tetragonal BaSn2Ge2 (I4/mmm), neutral Ge on the Sn site, 25-atom host supercell, chemical potentials taken from the elemental phases by hybrid DFT (HSE06) (remark: doubtful: it includes the strain energy of another functional's geometry) → energy of formation 0.23 eV
beta-TcCl3, neutral Cl on the Tc site, 32-atom simulation cell, Cl-rich chemical potentials by rev-vdW-DF2 (remark: doubtful: it includes the strain energy of another functional's geometry) → energy of formation -1.28 eV
cubic LiCa2TcH6 (Fm-3m), neutral H vacancy, 40-atom host supercell, chemical potentials taken from the elemental phases by SevenNet-l3i5+D3(BJ) (machine-learned potential) → energy of formation 1.02 eV
tetragonal TiRhCoIn (I-4m2), neutral Rh on the Ti site, 32-atom host supercell, chemical potentials taken from the elemental phases by DFT (PBEsol) → energy of formation 1.98 eV
Mg5In6Al (Immm), neutral Al-on-Mg antisite (site 3 of 3), 36-atom cell, from the pure elements by MACE-MPA-0 (machine-learned potential) → energy of formation 0.51 eV
orthorhombic BaMg2S3 (Immm), neutral Mg vacancy, 30-atom host supercell, chemical potentials taken from the elemental phases by r2SCAN+D3(BJ)-ATM → energy of formation 5.98 eV
monoclinic InGa3Al2As6 (Pm), neutral Al vacancy (site 1 of 2), 48-atom host supercell, chemical potentials taken from the elemental phases by PET-OMAD-S (machine-learned potential) → energy of formation 3.26 eV
monoclinic Mo2V2Se7Te (Cm), neutral interstitial vanadium, 24-atom host supercell, chemical potentials taken from the elemental phases by r2SCAN+rVV10 (remark: doubtful: it includes the strain energy of another functional's geometry) → energy of formation 0.50 eV
trigonal In3As2Sb (P-3m1), neutral interstitial Cu, 24-atom host supercell, chemical potentials taken from the elemental phases by PBEsol+D3(BJ) (remark: doubtful: it includes the strain energy of another functional's geometry) → energy of formation -0.12 eV
tetragonal MoCoPt14 (P4/mmm), neutral Pt vacancy (site 5 of 5), 32-atom host supercell, chemical potentials taken from the elemental phases by SevenNet-l3i5 (machine-learned potential) → energy of formation 1.08 eV
tetragonal CaCuAl (I4/mmm), neutral Ca vacancy, 30-atom host supercell, chemical potentials taken from the elemental phases by r2SCAN+rVV10 → energy of formation 2.83 eV
Ni2PO5 (Fddd), neutral Ni vacancy, 32-atom cell, from the pure elements by DFT (r2SCAN) → energy of formation 4.83 eV
cubic Ra2IrNiO6 (Fm-3m), neutral interstitial Ni, 30-atom host supercell, chemical potentials taken from the elemental phases by r2SCAN+rVV10 (remark: doubtful: it includes the strain energy of another functional's geometry) → energy of formation 2.05 eV
cubic Ir7In (Fm-3m), neutral Ir vacancy (next to 12 Ir), 32-atom simulation cell, Ir-rich chemical potentials by LAK (remark: doubtful: it includes the strain energy of another functional's geometry) → energy of formation 2.17 eV
rhombohedral Ti2Si2MoC5 (R3m), neutral C vacancy (next to 1 Mo and 3 Si), 40-atom host supercell, chemical potentials taken from the elemental phases by mBEEF (remark: doubtful: it includes the strain energy of another functional's geometry) → energy of formation 1.55 eV
monoclinic Ta4IrC2 (P21/m), neutral Ta vacancy (3-fold site), 28-atom host supercell, chemical potentials taken from the elemental phases by DFT (r2SCAN) → energy of formation 3.68 eV
cubic UNi2Sn, neutral Sn vacancy, 32-atom host supercell, chemical potentials taken from the elemental phases by PET-OMat-S (machine-learned potential) → energy of formation 2.81 eV
tetragonal YZnGa5 (P4/mmm), neutral Ga vacancy (11-fold site), 28-atom host supercell, chemical potentials taken from the elemental phases by BEEF-vdW (remark: doubtful: it includes the strain energy of another functional's geometry) → energy of formation 0.21 eV
trigonal Sc3In2AlN6 (P-3m1), neutral Al on the In site, 36-atom host supercell, chemical potentials taken from the elemental phases by SevenNet-0 (machine-learned potential) → energy of formation -2.66 eV
rhombohedral Au2Ni3Sn2 (R-3m), neutral Ni vacancy (14-fold site), 28-atom host supercell, chemical potentials taken from the elemental phases by r2SCAN+rVV10 → energy of formation 0.07 eV
orthorhombic Mg3Cd4ZnO8 (Pmm2), neutral O vacancy (next to 1 Cd and 5 Mg), 32-atom host supercell, chemical potentials taken from the elemental phases by r2SCAN+D3(BJ)-ATM (remark: doubtful: it includes the strain energy of another functional's geometry) → energy of formation 5.25 eV
triclinic SbGaTe3 (P-1), neutral Ga on the Te site (site 3 of 3), 30-atom host supercell, chemical potentials taken from the elemental phases by vdW-DF3-opt2 (remark: doubtful: it includes the strain energy of another functional's geometry) → energy of formation 0.63 eV
monoclinic PbSn2S2Se (P21), neutral Pb on the Se site, 24-atom host supercell, chemical potentials taken from the elemental phases by DFT (r2SCAN) (remark: doubtful: it includes the strain energy of another functional's geometry) → energy of formation 2.65 eV
hexagonal Ti4SnSiN2 (P-6m2), neutral Si on the Sn site, 32-atom host supercell, chemical potentials taken from the elemental phases by PET-OMat-S (machine-learned potential) → energy of formation -0.25 eV